compound; symmetry; case; functional; remark; surface energy [J/m2]
(10-10)-oriented intermetallic Pd5Zn surface; P-62m; 8.2 Å thin film; MS-B86bl; doubtful: it includes the strain energy of another functional's geometry; 1.72